{"formula": "RuWO5", "sg": "Amm2", "case": "-0.75% biaxial strain in the (100) plane", "xc": "DFT-r2SCAN", "density of states at the Fermi level [states/eV per atom]": 0.235}
{"formula": "Cd4S2SeTe", "sg": "P3m1", "xc": "SCAN", "remark": "doubtful: it includes the strain energy of another functional's geometry", "energy of formation [eV per atom]": -0.66}
{"formula": "NbMo2ReS8", "sg": "P-6m2", "case": "+1.6% biaxial strain in the (0001) plane", "xc": "DFT-PBEsol", "density of states within about 0.4 eV of the Fermi level [states/eV per atom]": 0.382, "spin polarisation near the Fermi level [%]": 7.35, "largest spin moment on one atom [μB]": 0.354}
{"formula": "MgZnO2", "sg": "P3m1", "case": "+1.2% biaxial strain in the (0001) plane", "xc": "rigid-ion Morse (force field)", "energy relative to the unstrained cell [meV/atom]": 1.447, "mean in-plane stress, positive in tension [GPa]": 1.537}
{"formula": "VPd3", "sg": "I4/mmm", "xc": "SevenNet-l3i5 (machine-learned potential)", "volume [Å³ per atom]": 14.8}
{"formula": "Fe2CoPt", "sg": "Pmmm", "xc": "PET-OMat-S (machine-learned potential)", "remark": "doubtful: it relaxed to a cell whose proportions differ from the given one's by over 8%", "lowest optical phonon at the zone centre (negative if imaginary) [cm⁻¹]": 122.6}
{"formula": "CaAl2HfO6", "sg": "Imm2", "case": "-1.2% uniaxial strain along [100]", "xc": "DFT-PBEsol", "mean electron mass [electron masses]": 1.11}
{"formula": "hexagonal boron nitride", "case": "-1.5% biaxial strain in the (0001) plane", "xc": "rev-vdW-DF2", "energy relative to the unstrained cell [meV/atom]": 14.40, "mean in-plane stress, positive in tension [GPa]": -17.51}